Simulation summary

- Ag-Cu compound Ag7Cu2 (space group P-1, no. 2), (010) surface plane, thickness t = 9.6 Å: r²SCAN specific surface energy 1.17 J m-2
- calcium titanium tungsten oxide (CaTi2WO8) (space group C2/m, no. 12), (110) surface plane, thickness t = 14.1 Å: r²SCAN specific surface energy 1.04 J m-2
- yttrium telluride (Y2Te3) (space group Fddd, no. 70), (001) surface plane, thickness t = 19.3 Å: LDA (remark: doubtful: it includes the strain energy of another functional's geometry) specific surface energy 0.49 J m-2
- ScHf3C2S2 (space group P3m1, no. 156), (11-20) surface plane, thickness t = 8.4 Å: r²SCAN+D3(BJ)-ATM+SOC (remark: doubtful: it includes the strain energy of another functional's geometry) specific surface energy 2.57 J m-2
- hafnium zirconium titanium nitride (Hf2ZrTiN4) (space group R-3m, no. 166), (11-20) surface plane, thickness t = 4.7 Å: PET-MAD-S 1.6 (machine-learned potential) specific surface energy 3.00 J m-2
- MnIr2Al4 (space group R-3m), (0001) surface, 13.4 Å film: PBEsol specific surface energy 1.78 J m-2
- scheelite-type LiScF4, (001) surface plane, thickness t = 5.0 Å: PBEsol specific surface energy 0.36 J m-2
- lithium nickel silicide (LiNi2Si) (space group Fm-3m, no. 225), (110) surface plane, thickness t = 7.7 Å: mBEEF (remark: doubtful: it includes the strain energy of another functional's geometry) specific surface energy 1.44 J m-2
- La2Pd2Au3 (space group C2/m), (001) surface, 20.1 Å film: SOGGA specific surface energy 1.39 J m-2
- AcBr2I (space group Cmcm, no. 63), (100) surface plane, thickness t = 9.6 Å: r²SCAN+SOC (remark: doubtful: it includes the strain energy of another functional's geometry) specific surface energy 0.31 J m-2
- Ta-W-Zn compound Ta5W4Zn (space group P4/mmm, no. 123), (101) surface plane, thickness t = 12.7 Å: PBEsol specific surface energy 3.49 J m-2
- Ca-Pt-Ga compound CaPtGa (space group P-6m2, no. 187), (11-20) surface plane, thickness t = 10.7 Å: optB86b-vdW (remark: doubtful: it includes the strain energy of another functional's geometry) specific surface energy 1.19 J m-2